First-principles data

Crystal & Space group & Method & Formation energy [eV per atom] \\
\hline
trigonal BrGe$_2$Pr$_3$ & P-3m1 & r2SCAN+rVV10 & -1.22 \\
cubic BiCs$_3$Se$_3$ & P2$_1$3 & r2SCAN+rVV10 & -1.15 \\
hexagonal GeSb$_2$Te & P6$_3$mc & r2SCAN+rVV10 & -0.02 \\
rhombohedral H$_{12}$IrMgNaY$_2$ & R3m & r2SCANh & -0.44 \\